K2S4SrZn2 (#12) by DFT (r2SCAN) => frequency of the lowest Γ-point optical mode (negative values denote imaginary frequencies) 57.82 1/cm
infinite-layer CuO2Sr (#123), ε_biax = +1.6% in the (001) plane, all other strains zero by DFT (r2SCAN) => frequency of the lowest Γ-point optical mode (negative values denote imaginary frequencies) 145.9 1/cm